LAK run on NiAs-type ScTe (No. 194), [11̄00] axis strained uniaxially by +1% (remark: doubtful) finished: average band velocity magnitude at E_F = 3.011 10⁵ m/s
HSEsol run on AgInTiZr (No. 99), same cell size and shape as ZrTiCuIn (remark: doubtful) finished: average band velocity magnitude at E_F = 3.722 10⁵ m/s
r2SCAN run on CSn₃ (No. 166) (remark: doubtful) finished: average band velocity magnitude at E_F = 9.756 10⁵ m/s
WC run on MoRuV₂ (No. 225), same cell size and shape as Nb₂MoRu (remark: doubtful) finished: average band velocity magnitude at E_F = 2.278 10⁵ m/s
r2SCAN run on OsSi₂ (No. 123) (remark: doubtful) finished: average band velocity magnitude at E_F = 4.631 10⁵ m/s
PBEsol run on AuInAg2 (P4mm), on the lattice of AuInSn2 (remark: doubtful) finished: average band velocity magnitude at E_F = 8.035 10⁵ m/s
optB88-vdW run on AuCu₂Zn (No. 47) finished: average band velocity magnitude at E_F = 10.06 10⁵ m/s
WC run on AgSi₂V (No. 123) (remark: doubtful) finished: average band velocity magnitude at E_F = 3.355 10⁵ m/s
HSE06 run on GaNiY₂ (No. 123) (remark: doubtful) finished: average band velocity magnitude at E_F = 5.523 10⁵ m/s
r2SCAN run on C₂LaLu (No. 166) (remark: doubtful) finished: average band velocity magnitude at E_F = 3.089 10⁵ m/s
LAK run on CuSnZr₂ (No. 123), same cell size and shape as Ti₂CuSn (remark: doubtful) finished: average band velocity magnitude at E_F = 3.810 10⁵ m/s
PBEsol run on Hf₂RhZr (No. 123) (remark: doubtful) finished: average band velocity magnitude at E_F = 3.135 10⁵ m/s
HSE06 run on BPt (No. 129) (remark: doubtful: the k-mesh, or the interpolation on it, may be too coarse) finished: average band velocity magnitude at E_F = 5.025 10⁵ m/s
HSE06 run on InSiTi₂ (No. 123) (remark: doubtful) finished: average band velocity magnitude at E_F = 4.888 10⁵ m/s
r2SCAN run on 1T-SiTe2 (P-3m1), +2% uniaxial strain along [11-20], other dimensions held finished: average band velocity magnitude at E_F = 4.750 10⁵ m/s
SCAN run on BaCa₂Mg (No. 225) (remark: doubtful) finished: average band velocity magnitude at E_F = 3.586 10⁵ m/s
LDA run on CuInSn₂ (No. 123) (remark: doubtful) finished: average band velocity magnitude at E_F = 10.45 10⁵ m/s
HSE06 run on InSbSn (No. 156), [0001] axis strained uniaxially by -1.5% (remark: doubtful) finished: average band velocity magnitude at E_F = 9.992 10⁵ m/s
SCAN+rVV10 run on α-Ta2C (P-3m1), -0.8% biaxial strain in the (11-20) plane (remark: doubtful) finished: average band velocity magnitude at E_F = 4.533 10⁵ m/s
optB86b-vdW run on MgP (No. 187) (remark: doubtful) finished: average band velocity magnitude at E_F = 6.434 10⁵ m/s
WC run on Au₃Ni (No. 139) (remark: doubtful) finished: average band velocity magnitude at E_F = 5.196 10⁵ m/s
SCAN run on CdMgZn₂ (No. 139) (remark: doubtful) finished: average band velocity magnitude at E_F = 12.03 10⁵ m/s
PBEsol run on GaSc2Au (Fm-3m) (remark: doubtful) finished: average band velocity magnitude at E_F = 3.067 10⁵ m/s
r2SCAN run on AgAlScZn (No. 216), biaxially strained by +3% in the (001) plane finished: average band velocity magnitude at E_F = 7.796 10⁵ m/s, elastic strain energy = 8.117 meV per atom, direction-averaged in-plane stress σ_ip (positive for tension) = 2.941 GPa
r2SCAN run on AuGaZn₂ (No. 123) (remark: doubtful) finished: average band velocity magnitude at E_F = 9.962 10⁵ m/s
r2SCAN+SOC run on AgCuLaY (No. 216) (remark: doubtful) finished: average band velocity magnitude at E_F = 4.040 10⁵ m/s
MS-B86bl run on MoSi₂ (No. 123), same cell size and shape as MoAl₂ (remark: doubtful) finished: average band velocity magnitude at E_F = 6.954 10⁵ m/s
HSE06 run on Ba₃La (No. 65) (remark: doubtful) finished: average band velocity magnitude at E_F = 2.638 10⁵ m/s
TPSS run on Nb3Pd (Cmmm) finished: average band velocity magnitude at E_F = 4.491 10⁵ m/s, ΔE relative to Pm3̄n = -19.99 meV per atom
HSEsol run on Nb₃Rh (No. 225) (remark: doubtful) finished: average band velocity magnitude at E_F = 4.116 10⁵ m/s
HISS run on SbTiZn₂ (No. 123) (remark: doubtful) finished: average band velocity magnitude at E_F = 6.279 10⁵ m/s
LAK run on Ga₂InSn (No. 225) finished: average band velocity magnitude at E_F = 12.80 10⁵ m/s